Computed values

PBE+U run on nickel oxide (NiO) (Fm-3m, No. 225), (001)-plane biaxial strain: +1.2% (remark: not the ground state; doubtful) finished: largest spin moment on one atom = 1.808 μB [expt.: unstrained NiO (Fm-3m): ordered moment = 1.77 μB (for Ni)]
r2SCAN run on Li2Mn2Ge2O7 (Ama2) finished: largest spin moment on one atom = 4.470 μB
r2SCAN run on Cr3TaO8 (Pc, No. 7) finished: largest spin moment on one atom = 2.670 μB
PBEsol run on NaLiMn3O6 (C2) finished: largest spin moment on one atom = 3.517 μB
HSE06 run on HfVN2 (P4/mmm) (remark: doubtful) finished: largest spin moment on one atom = 1.876 μB
HSEsol run on MgP2TiS6, 2D sheet (remark: not the ground state) finished: largest spin moment on one atom = 1.510 μB
PBE+U run on RuCo3Li3O8 (R-3m, No. 166) finished: largest spin moment on one atom = 1.440 μB
PBE+U run on SrBiMnO4 (C2) finished: largest spin moment on one atom = 3.920 μB